DFT results

## NaAcO2 (No. 141)
DFT (r2SCAN) results
ε_∞ (r2SCAN): 3.49

## CaHfN2 (No. 194)
DFT (r2SCAN) results
ε_∞ (r2SCAN): 8.02

## KInS2 (No. 166)
DFT (r2SCAN) results
ε_∞ (r2SCAN): 5.02

## gamma-Ca2SiO4 (Pnma)
DFT (r2SCAN) results
ε_∞ (r2SCAN): 2.82

## SrAg2SnSe4 (No. 23)
DFT (r2SCAN) results
ε_∞ (r2SCAN): 7.45

## RbCa2BrF4 (No. 99)
DFT (r2SCAN) results
ε_∞ (r2SCAN): 2.46

## Li2AlRhS4 (No. 13)
DFT (r2SCAN) results
ε_∞ (r2SCAN): 7.59

## LiYF4 (I41/a)
DFT (r2SCAN) results
ε_∞ (r2SCAN): 2.24

## ThNH (F-43m)
DFT (r2SCAN) results
ε_∞ (r2SCAN): 7.10

## magnesium thioaluminate (No. 74)
DFT (r2SCAN) results
ε_∞ (r2SCAN): 5.29

## cesium hexafluoroarsenate (No. 148)
DFT (r2SCAN) results
ε_∞ (r2SCAN): 2.06

## cubic CsSnBr3 (Pm-3m)
DFT (r2SCAN) results
ε_∞ (r2SCAN): 6.82